r2SCAN+rVV10 gives an O atom (bonded to Al and 2 Ru of the surface) of reacted N2O (split into N2 (on Ru) and O (on Al and Ru)) on bare (110) face of RuAl (adsorbate coverage of 1.00 per nm²) (remark: other products may be lower) a r(O_ads–Al_surf) of 1.79 angstrom, a min. O-Ru bond length (to surface) of 2.01 angstrom, a longest adsorbate–surface O–Ru bond of 2.02 angstrom and a vertical distance above the highest heavy atom of the adsorbate-free surface of 1.1 angstrom.